Computed values

| Formula | Symmetry | Theory | Remark | Formation energy [eV per atom] |
|---|---|---|---|---|
| Hg8Ge | I4/mmm, no. 139 | PET-MAD-S 1.6 (machine-learned potential) | - | 0.15 |
| Ca2HfTiO6 | P4/mbm, no. 127 | LDA | doubtful: it includes the strain energy of another functional's geometry | -3.57 |
| Co4AgCu | Amm2 | HSE06 | - | 0.05 |
| Na2Cd2GeSn | P-6m2 | SevenNet-l3i5 (machine-learned potential) | - | -0.12 |
| IrNi3Ti6Al2 | P3m1, no. 156 | PBEsol | - | -0.37 |
| MnRhCoGe | F-43m, no. 216 | LDA | - | -0.21 |
| RbY2TlSe4 | P-6m2, no. 187 | PBEsol | - | -1.56 |
| CdPd5AlGa | I4mm, no. 107 | AM05 | doubtful: it includes the strain energy of another functional's geometry | -0.62 |
| CrCoF6 | R-3, no. 148 | r2SCAN+rVV10 | - | -2.65 |
| Y2BiO2 | I4/mmm | r²SCAN | - | -2.99 |
| Ca3NbFe2S9 | P-3m1, no. 164 | r²SCAN | - | -1.06 |
| V2GaB | P6_3/mmc, no. 194 | RPA@r2SCAN | - | -0.37 |
| V4Re | I4/m, no. 87 | PBEsol | - | -0.21 |
| Nb2RuAg3 | P6_3/mmc, no. 194 | PBEsol | - | 0.48 |
| ZrPt8 | I4/mmm, no. 139 | r²SCAN | - | -0.55 |
| ZrPdGa | P63/mmc | PBEsol | - | -0.79 |